mBEEF run on LiAg₃Cd₂Ge₂Se₆Te₂ (P1, No. 1) (remark: doubtful: it includes the strain energy of another functional's geometry) finished: ΔE_mix vs. Cm Li₂CdGeSe₃Te and Cm Ag₂CdGeSe₃Te = 0.221 meV per atom